Computed values

formula & symmetry & case & theory & remark & result \\
\hline
4H-SiC & P63mc & Bi on Si's site, 4H polytype, hexagonal (h) Si site, charge +1, no free-carrier scattering, 1e20 defects/cm³ & PBEsol (partly with r2SCAN force constants) + T-matrix and Boltzmann transport & the same calculation in r2SCAN missed its lab check on dopants that give free carriers; the defect's scattering is probably a little low; from a small supercell, whose images affect the defect strongly & average phonon-defect scattering rate at 2 THz 8.4 ns⁻¹; average phonon-defect scattering rate at 3 THz 370 ns⁻¹; average phonon-defect scattering rate at 4 THz 340 ns⁻¹; average phonon-defect scattering rate at 6 THz 69 ns⁻¹; average phonon-defect scattering rate at 8 THz 69 ns⁻¹; average phonon-defect scattering rate at 12 THz 70 ns⁻¹ \\
monoclinic Ga₂O₃ & - & point defect Na(Ga), 1×10²⁰ defects per cm³ on octahedral gallium sites, each of charge -2, ignoring scattering by free electrons and holes & PBEsol (partly with r2SCAN force constants) + T-matrix and Boltzmann transport & the same calculation in r2SCAN missed its lab check on dopants that give free carriers; the defect's scattering is probably a little low & average phonon-defect scattering rate at 1.5 THz 1.8 ns⁻¹; average phonon-defect scattering rate at 2 THz 6.8 ns⁻¹; average phonon-defect scattering rate at 3 THz 38 ns⁻¹; average phonon-defect scattering rate at 4 THz 55 ns⁻¹; average phonon-defect scattering rate at 6 THz 81 ns⁻¹ \\
C & Fd-3m & B on C's site, charge -1, no free-carrier scattering, 1e20 defects/cm³ & PBEsol (partly with r2SCAN force constants) + T-matrix and Boltzmann transport & the same calculation in r2SCAN missed its lab check on dopants that give free carriers & average phonon-defect scattering rate at 4 THz 0.0064 ns⁻¹; average phonon-defect scattering rate at 6 THz 0.032 ns⁻¹; average phonon-defect scattering rate at 8 THz 0.11 ns⁻¹; average phonon-defect scattering rate at 12 THz 0.67 ns⁻¹; average phonon-defect scattering rate at 16 THz 4.9 ns⁻¹; average phonon-defect scattering rate at 24 THz 8.6 ns⁻¹ \\